Calculated properties

oxidation reaction between H<sub>2</sub>O<sub>2</sub>(aq) and the germanium-silicon bond of Ge(OSiH<sub>3</sub>)<sub>2</sub>(SiH<sub>3</sub>)-SiH<sub>3</sub> (cluster representation of SiGe with its native oxide on top), 3 additional explicit water molecules, 1 M etchant, stepwise oxidation; ωB97M-V/C-PCM//B3LYP-D4 (remark: this method missed its lab check); ΔG(separated reactants → reactant complex) at 25 °C 20.8 kJ/mol; Gibbs energy of the first transition state relative to the separated reactants (Si-O forms, Ge-Si breaks and H transfer, 25 °C) 99.4 kJ/mol; ΔG of INT relative to isolated reactants at 25 °C (bond broken, vacated site empty) 57.2 kJ/mol; Gibbs energy of the second transition state relative to the separated reactants (Ge-O forms, O-O breaks and 2 H transfers, 25 °C) 89.4 kJ/mol; G(product complex) − G(separated reactants) at 25 °C -427.8 kJ/mol
the reaction Al(N(CH3)2)F2* → AlF2* + N(CH3)2* on Al-terminated Al3Ti(110); harmonic transition-state theory on optB88-vdW//rev-vdW-DF2 (remark: the same calculation in rev-vdW-DF2 missed its lab check on barriers); lg(k<sub>fwd</sub>/s⁻¹) at 200 °C 3.1; lg(k<sub>fwd</sub>/s⁻¹) at 300 °C 4.9; lg(k<sub>fwd</sub>/s⁻¹) at 400 °C 6.2; log10 of the reverse rate coefficient in s⁻¹ per surface site at 300 °C, for unit coverages of the reacting species 8.1; log10 of the reactive sticking coefficient at 300 °C 0.0
gaseous [Zn(SMe)2]2; PBE0-D3(BJ); minimum Zn-S distance from the central atom to a ligand 2.164 Å; longest Zn-S bond length, centre to ligand 2.338 Å; IAO atomic charge at the Zn centre 1.24 e; Bader charge of the central Zn atom 0.89 e; spacing between the two central atoms 2.920 Å
A-La<sub>2</sub>O<sub>3</sub>, zinc substitutional on lanthanum, total magnetization (μB): 1 for q = -2, 0 for q = -3; DD-r2SCAN (remark: one charge is never the lowest (negative U); such values missed their lab check); vertical photoionisation energy for electron release from charge state -3 2.67 eV